Computed values

With r2SCAN+U, we obtain for NiPdV2O8 (P-3m1, no. 164) (absolute temperature 300 K) a size of cubic forces relative to harmonic forces in per cent for classical thermal motion of 15, a percent 4-phonon contribution to τ⁻¹ of heat-carrying phonons of 5 and a tunnelling contribution as a percentage of thermal conductivity of 4.
With r2SCAN+rVV10, we obtain for Cu3TaTe3S (R3m, no. 160) (absolute temperature 300 K) a κL,a of 5.3 W/m-K, a κL along b of 5.3 W/m-K and a κL along c of 5.1 W/m-K.
Calculations on Ca3AlAs3 (Pnma) with r2SCAN yield a Ca RMS displacement per axis at 298 K of 0.103 angstrom, an Al RMS displacement per axis at 298 K of 0.091 angstrom and an As RMS displacement per axis at 298 K of 0.091 angstrom.
With r2SCAN, we obtain for Ba2Cu2GaF12 (P-1, no. 2) a Ga a-axis RMS displacement at 298 K of 0.078 angstrom, an rms displacement of Ga along the b axis at 298 K of 0.082 angstrom, a root mean square atomic displacement (Ga, ∥ c, 298 K) of 0.084 angstrom, a F a-axis RMS displacement at 298 K of 0.116 angstrom, an rms displacement of F along the b axis at 298 K of 0.111 angstrom and a root mean square atomic displacement (F, ∥ c, 298 K) of 0.110 angstrom.